Y2Ni3B6 (Cmmm) by r²SCAN -> energy released on reaction with solid Cu 0.00 eV per Cu atom, first-step copper uptake by weight of starting material 0.0 %
cubic ScS (100) covered by orthorhombic NiGe (001) by r2SCAN+rVV10 -> work per unit area to separate the interface into two free surfaces 1.45 J/m2, shortest interatomic distance across the interface 2.64 angstrom, work function of NiGe minus that of ScS 1.81 eV
cubic InP (110) covered by tetragonal TaO2 (110) by r2SCAN+rVV10 (remark: this method failed a lab check: work of separation) -> work per unit area to separate the interface into two free surfaces 0.886 J/m2
monoclinic HgCdO2 (11-1) covered by tetragonal NbIr (101) by r2SCAN+rVV10 (remark: this method failed a lab check: work of separation) -> work per unit area to separate the interface into two free surfaces 3.36 J/m2
Cmcm NiB(010) on Fm-3m CaTe(100) by r2SCAN+rVV10 -> shortest interatomic distance across the interface 2.71 angstrom, interface dipole potential step ΔV 1.76 eV
trigonal barium strontium oxide Ba2SrO3 (P-3m1, trigonal) by r²SCAN -> shear modulus of elasticity 43 GPa, Young's modulus 108 GPa
cubic Cu3VS4 (100) on a tetragonal Cu2ZnSnS4 (001) substrate by r2SCAN+rVV10 with HSE06 band edges -> valence band offset (Cu3VS4 relative to Cu2ZnSnS4) -0.715 eV, conduction band offset (Cu3VS4 relative to Cu2ZnSnS4) -0.0429 eV
monoclinic HfTe3 (001) deposited on orthorhombic BaB2Se6 (001) by r2SCAN+rVV10 with HSE06 band edges (remark: this method failed a lab check: a barrier's change between two metals on one substrate) -> Φ_Bn 1.69 eV, Φ_Bp 0.899 eV
hexagonal yttrium gallium nitride Y4GaN3 (P6_3/mmc, hexagonal) by r²SCAN -> shear modulus of elasticity 84 GPa, Young's modulus 206 GPa
Im-3m Li(110) on P6/mmm YSi2(10-10) by r2SCAN+rVV10 -> work per unit area to separate the interface into two free surfaces 1.96 J/m2, shortest interatomic distance across the interface 2.51 angstrom, work function of Li minus that of YSi2 -1.34 eV
rhombohedral B6As (10-11) covered by rhombohedral CaCN2 (01-12) by r2SCAN+rVV10 -> shortest interatomic distance across the interface 1.50 angstrom, interface dipole potential step ΔV -2.69 eV
monoclinic CuAl (11-2) deposited on cubic HoNiSb (110) by r2SCAN+rVV10 with HSE06 band edges (remark: this method failed a lab check: a barrier's change between two metals on one substrate; 4f levels left out) -> Φ_Bn 0.108 eV, Φ_Bp 0.306 eV